Simulation summary

DFT-LDA run on In4TeSe2S (Pm) (remark: doubtful: the gap is so narrow that the bands may be inverted) finished: directionally averaged hole effective mass (harmonic mean) = 0.107 m0
r2SCAN+D3(BJ) run on orthorhombic NbBr₂I₂ (Immm) finished: theoretical largest gap near E_F = 1.059 eV, theoretical electronic gap between occupied and empty levels = 1.059 eV
DFT (r2SCAN) run on VRh (P2/m), (001) surface, 13.0 Å film finished: N(E) within ~0.2 eV of E_F = 0.945 states/eV per atom
hybrid DFT (HSE06) run on cubic TiMnCoSn (F4̄3m), Fe atom occupying a Mn lattice site, substituted fraction x = 1/8 (remark: doubtful: the moment doesn't fit the electron count, so bands are partly filled on this k-mesh) finished: theoretical electronic gap between occupied and empty levels = 0.000 eV, total magnetic moment per cell = 33.25 Bohr magnetons, maximum spin magnetic moment on a single atom = 3.857 Bohr magnetons
PET-OMat-S (machine-learned potential) run on orthorhombic Zn₄SeTe₃ (Pmm2), neutral vacant Te site (site 1 of 2), relative to the pure elements, supercell of 32 atoms finished: energy of formation = 2.87 eV
GFN1-xTB (tight binding) run on Si5C (Cm) finished: N(E) within ~0.4 eV of E_F = 0.061 states/eV per atom
hybrid DFT (HSE06) run on tetragonal MgTiAu₄ (P4/mmm) (remark: doubtful: it includes the strain energy of another functional's geometry) finished: E_form = -0.42 eV per atom
DFT (PBEsol) run on Li2TlAlSe4 (I-4), neutral Se vacancy, 32-atom cell finished: theoretical largest gap near E_F = 1.315 eV, theoretical electronic gap between occupied and empty levels = 1.315 eV
DFT (r2SCAN) run on CuO (I4/m), Fe substituting for Cu, 1 in 16 (remark: doubtful: the cells may be in different spin or electronic states, so their differences needn't come from the stated change) finished: volume change per atom = 2.587 %
DFT-LDA run on monoclinic CdMn₂Br₆ (C2/m), free-standing 2D crystal, thickness 1 layer finished: net magnetic moment μ = 1.11 μB per atom
DFT (PBEsol) run on anti-bixbyite magnesium nitride, Sn atom occupying a Mg lattice site, substituted fraction x = 1/24 finished: ΔE_sub = 3.13 eV
TASK run on monoclinic ZrSnS₄ (C2/m) (remark: doubtful: differences from other cells or methods may come from unequal k-meshes, smearings or other settings) finished: m_e* = 0.91 m0